Simulation summary

## Co₆WNb [P6̄m2], no spin
DFT-PBEsol results
density of states within about 0.2 eV of the Fermi energy: 1.017 states/eV per atom

## GaB3N2P2 [P3m1]
DFT-PBE results
density of states within about 0.2 eV of the Fermi energy: 0.181 states/eV per atom

## ReNbS₄ [P6̄m2]
vdW-DF-cx results
density of states within about 0.2 eV of the Fermi energy: 0.746 states/eV per atom
spin polarisation near the Fermi level: 3.99 %
largest local spin magnetic moment μ_spin: 0.092 μB

## Heusler Fe₂VSi
DFT (LDA) results
density of states within about 0.2 eV of the Fermi energy: 0.906 states/eV per atom
mean Fermi speed: 1.699 10⁵ m/s
spin polarisation near the Fermi level: 77.72 %
largest local spin magnetic moment μ_spin: 0.440 μB

## NbTiCa₂O₆ [P4/mmm]
DFT-PBEsol results
density of states within about 0.2 eV of the Fermi energy: 0.204 states/eV per atom

## La2NiSiO6 [P4/mmm]
DFT-r2SCAN results
remark: not the ground state
density of states within about 0.2 eV of the Fermi energy: 0.121 states/eV per atom
spin polarisation near the Fermi level: -69.44 %
largest local spin magnetic moment μ_spin: 1.489 μB

## EuGeN₂ [P3m1], +2.4% uniaxial strain along [1-100], other dimensions held
DFT-PBEsol results
remark: doubtful
density of states within about 0.2 eV of the Fermi energy: 0.892 states/eV per atom
spin polarisation near the Fermi level: 87.68 %

## CPb₃ [P4̄m2], +1% biaxial strain in the (001) plane
DFT-PBEsol results
density of states within about 0.2 eV of the Fermi energy: 0.526 states/eV per atom
mean Fermi speed: 6.527 10⁵ m/s
mean biaxial stress (tension positive): 0.676 GPa